{"compound": "one Pt atom adsorbed on 2% biaxially tensile-strained free-standing pristine monolayer 1H-MoS2", "method": "HSE06+rVV10 on r2SCAN+rVV10 geometries", "remark": "not checked against measurements", "activation energy for penetration of the sheet from the site where it lands [eV]": 2.65}
{"compound": "lone platinum adatom on suspended monolayer graphene with a single C vacancy whose 3 bordering atoms are all nitrogen substitutionals", "method": "rev-vdW-DF2 on r2SCAN+rVV10 geometries", "remark": "not checked against measurements; assumes that the spin changes freely", "activation energy for penetration of the sheet from the site where it lands [eV]": 2.14}